DFT results

| Crystal | Space group | Case | Method | Volume [Å³/atom] |
|---|---|---|---|---|
| orthorhombic V3Cu | #65 | pressure: 10 GPa | HSEsol | 12 |
| hexagonal Sr2Zn3Al | #187 | - | HISS | 27 |